orthorhombic Nb$_{2}$TiN$_{3}$ (Cmcm, No. 63)
functional: PBEsol
density of states within about 0.4 eV of the Fermi level: 0.371 states/eV per atom
shear modulus (Hill average): 191.1 GPa
Young's modulus (Hill average): 479.4 GPa
Poisson's ratio (Hill average): 0.254
longitudinal speed of sound in a polycrystal: 8.751 km/s
transverse speed of sound in a polycrystal: 5.024 km/s